LAK with a full core hole on r2SCAN geometries gives an O atom (neighbours Ga at 1.92 Å (which has 4 O), Zn at 1.97 Å (4 O), Zn at 1.99 Å (4 O), Zn at 2.05 Å (4 O); 2.48 Å from the defect) at an O vacancy (charge +2; the missing O was bonded to 1 In and 3 Zn; nearest metals Zn at 2.0 Å, Zn at 2.0 Å, Zn at 2.3 Å, In at 2.4 Å and In at 3.3 Å) in amorphous In-Ga-Zn oxide (In:Ga:Zn = 1:1:2) (1 eV broadening, energy scale calibrated to ZnO's measured peak) (remark: not checked against measurements; a learned potential made the glass; includes a lasting rearrangement of the glass) an O K-edge absorption cross section at the 1st of 3 peaks of 1.02 Mb, an oxygen K-edge photoabsorption cross section at peak 2 of 3 of 1.01 Mb and an O K-edge XAS peak height (absolute cross section, 3rd of 3 peaks) of 0.39 Mb. r2SCAN with a full core hole predicts that an O atom (neighbours Ga at 1.83 Å (which has 4 O), Zn at 1.90 Å (3 O), In at 2.10 Å (5 O); 2.88 Å from the defect) at an O vacancy (charge +2; the missing O was bonded to 2 Ga and 1 Zn; nearest metals Ga at 2.5 Å, Ga at 2.9 Å, Zn at 3.0 Å, Ga at 3.6 Å and In at 3.8 Å) in InGaZnO4 in a low-density amorphous state at 4.75 g/cm³ (broadened by 1 eV, energy scale aligned to the experimental peak of ZnO) (remark: not checked against measurements; a learned potential made the glass) has an O K-edge absorption cross section at the 1st of 3 peaks of 1.36 Mb, an oxygen K-edge photoabsorption cross section at peak 2 of 3 of 0.60 Mb and an O K-edge XAS peak height (absolute cross section, 3rd of 3 peaks) of 0.43 Mb. r2SCAN with half a core hole gives an O atom (neighbours Ga at 1.93 Å (which has 4 O), In at 2.04 Å (4 O), In at 2.20 Å (5 O), In at 2.50 Å (5 O); 2.03 Å from the defect) at an O vacancy (charge +2; the missing O was bonded to 1 In, 1 Ga and 1 Zn; nearest metals Ga at 2.1 Å, Zn at 2.1 Å, In at 2.2 Å, Ga at 3.1 Å and Ga at 3.3 Å) in amorphous In-Ga-Zn oxide (In:Ga:Zn = 3:2:1) (1 eV broadening, energy scale calibrated to ZnO's measured peak) (remark: not checked against measurements; a learned potential made the glass) an O K-edge absorption cross section at the 1st of 3 peaks of 1.36 Mb, an oxygen K-edge photoabsorption cross section at peak 2 of 3 of 0.79 Mb and an O K-edge XAS peak height (absolute cross section, 3rd of 3 peaks) of 0.53 Mb. LAK with a full core hole on r2SCAN geometries predicts that an O atom (neighbours Ga at 1.87 Å (which has 4 O), Ga at 1.95 Å (6 O), In at 2.14 Å (5 O)) in amorphous In-Ga oxide (In:Ga = 1:2) (defect-free, quenched sample 7, 1 eV broadening, energy scale calibrated to ZnO's measured peak) (remark: not checked against measurements; a learned potential made the glass) has an O K-edge absorption cross section at the 1st of 3 peaks of 1.16 Mb, an oxygen K-edge photoabsorption cross section at peak 2 of 3 of 0.69 Mb and an O K-edge XAS peak height (absolute cross section, 3rd of 3 peaks) of 0.48 Mb. r2SCAN with half a core hole gives an O atom (neighbours Ga at 1.83 Å (which has 4 O), Ga at 1.88 Å (4 O), Ga at 2.11 Å (5 O)) in amorphous Ga-Zn oxide (Ga:Zn = 1:1) (defect-free, quenched sample 7, 1 eV broadening, energy scale calibrated to ZnO's measured peak) (remark: not checked against measurements; a learned potential made the glass) an O K-edge absorption cross section at the 1st of 3 peaks of 1.24 Mb, an oxygen K-edge photoabsorption cross section at peak 2 of 3 of 0.78 Mb and an O K-edge XAS peak height (absolute cross section, 3rd of 3 peaks) of 0.42 Mb. LAK with a full core hole on r2SCAN geometries predicts that an O atom (neighbours Ga at 1.81 Å (which has 4 O), Ga at 1.85 Å (3 O), In at 2.24 Å (6 O); 3.26 Å from the defect) at an O vacancy (charge 0; the missing O was bonded to 1 In and 2 Ga; nearest metals Ga at 1.7 Å, Ga at 1.8 Å, In at 2.6 Å, In at 3.2 Å and Zn at 3.5 Å) in amorphous mixed oxide of indium, gallium and zinc in the atomic proportions 2:3:1 (broadened by 1 eV, energy scale aligned to the experimental peak of ZnO) (remark: not checked against measurements; a learned potential made the glass) has an O K-edge absorption cross section at the 1st of 2 peaks of 0.81 Mb and an oxygen K-edge photoabsorption cross section at peak 2 of 2 of 1.00 Mb. LAK with a full core hole on r2SCAN geometries gives an O atom (neighbours Ga at 1.83 Å (which has 4 O), Zn at 1.91 Å (4 O), Ga at 1.91 Å (5 O)) in a-GaZnO (Ga:Zn = 5:1) (defect-free quenched configuration #3, spectral broadening 1 eV, measured ZnO peak used as the energy calibration standard) (remark: not checked against measurements; a learned potential made the glass) an O K-edge absorption cross section at the 1st of 3 peaks of 0.97 Mb, an oxygen K-edge photoabsorption cross section at peak 2 of 3 of 0.56 Mb and an O K-edge XAS peak height (absolute cross section, 3rd of 3 peaks) of 0.47 Mb. r2SCAN with half a core hole gives an O atom (of a hydroxyl; neighbours In at 2.18 Å (which has 5 O), In at 2.18 Å (6 O), In at 2.39 Å (6 O); H at 0.976 Å; 0.98 Å from the defect) at interstitial H (charge +1; as a hydroxyl; nearest metals In at 2.5 Å, In at 2.6 Å, In at 2.7 Å, Ga at 2.8 Å and Ga at 2.8 Å) in a-InGaO (In:Ga = 1:1) (broadened by 1 eV, energy scale aligned to the experimental peak of ZnO) (remark: not checked against measurements; a learned potential made the glass; includes a lasting rearrangement of the glass) an O K-edge absorption cross section at the 1st of 2 peaks of 0.90 Mb and an oxygen K-edge photoabsorption cross section at peak 2 of 2 of 1.43 Mb. r2SCAN with a full core hole gives an O atom (neighbours Ga at 1.84 Å (which has 3 O), Zn at 1.86 Å (3 O), Zn at 1.93 Å (4 O); 2.34 Å from the defect) at an O vacancy (charge 0; the missing O was bonded to 2 Ga and 1 Zn; nearest metals Ga at 1.5 Å, Ga at 1.6 Å, Zn at 2.4 Å, Zn at 3.1 Å and Ga at 3.2 Å) in a-GaZnO (Ga:Zn = 2:1) (broadened by 1 eV, energy scale aligned to the experimental peak of ZnO) (remark: not checked against measurements; a learned potential made the glass) an O K-edge absorption cross section at the 1st of 4 peaks of 0.82 Mb, an oxygen K-edge photoabsorption cross section at peak 2 of 4 of 0.88 Mb, an O K-edge XAS peak height (absolute cross section, 3rd of 4 peaks) of 0.91 Mb and an absolute height of the 4th of 4 oxygen K-edge XAS peaks of 0.53 Mb. LAK with a full core hole on r2SCAN geometries gives an O atom (neighbours In at 2.00 Å (which has 5 O), In at 2.04 Å (6 O), In at 2.19 Å (6 O)) in amorphous In-Ga oxide (In:Ga = 2:1) (defect-free, quenched sample 8, 1 eV broadening, energy scale calibrated to ZnO's measured peak) (remark: not checked against measurements; a learned potential made the glass) an O K-edge absorption cross section at the 1st of 4 peaks of 1.11 Mb, an oxygen K-edge photoabsorption cross section at peak 2 of 4 of 0.73 Mb, an O K-edge XAS peak height (absolute cross section, 3rd of 4 peaks) of 0.61 Mb and an absolute height of the 4th of 4 oxygen K-edge XAS peaks of 0.46 Mb. LAK with a full core hole on r2SCAN geometries predicts that an O atom (neighbours Zn at 1.93 Å (which has 4 O), Zn at 1.99 Å (4 O), Zn at 2.04 Å (4 O), Zn at 2.07 Å (5 O)) in a-InZnO (In:Zn = 1:5) (defect-free quenched configuration #2, spectral broadening 1 eV, measured ZnO peak used as the energy calibration standard) (remark: not checked against measurements; a learned potential made the glass) has an O K-edge absorption cross section at the 1st of 4 peaks of 0.90 Mb, an oxygen K-edge photoabsorption cross section at peak 2 of 4 of 0.93 Mb, an O K-edge XAS peak height (absolute cross section, 3rd of 4 peaks) of 0.61 Mb and an absolute height of the 4th of 4 oxygen K-edge XAS peaks of 0.38 Mb. r2SCAN with a full core hole gives an O atom (neighbours In at 2.13 Å (which has 5 O), In at 2.21 Å (5 O), In at 2.22 Å (6 O), In at 2.23 Å (6 O)) in a-InZnO (In:Zn = 5:1) (defect-free quenched configuration #7, spectral broadening 1 eV, measured ZnO peak used as the energy calibration standard) (remark: not checked against measurements; a learned potential made the glass) an O K-edge absorption cross section at the 1st of 3 peaks of 1.22 Mb, an oxygen K-edge photoabsorption cross section at peak 2 of 3 of 0.79 Mb and an O K-edge XAS peak height (absolute cross section, 3rd of 3 peaks) of 0.40 Mb.